First-principles data

At the LDA level, cubic Hf4Ir3RhAs4 (P-43m) shows an alloy formation enthalpy from the F-43m parent compounds HfRhAs and HfIrAs of 0.287 meV per atom.